Simulation summary

compound, case, functional, remark, "r(Ga-Cl) at the TS, bond formed [Å]", "Cl···Cl separation in the transition state, a bond that is broken [Å]", lower bound on the imaginary frequency of the transition state [cm⁻¹]
clean GaN(10-10) slab, "etch step *GaCl + Cl2(g) → *GaCl-Cl + Cl (on 1 N) (Cl2 splitting its Cl-Cl bond; once the site has reacted with 1 Cl2), 0.99 nm^2 surface supercell", r²SCAN+rVV10, the saddle covers only a later part of the step, 2.50, 3.47, 51